When C₃₀H₁₀F₆N₂O₄S₂ in P2₁/c is calculated with r2SCAN+D3(BJ) (remark: without LO-TO splitting), the top optical phonon is 3227 cm-1.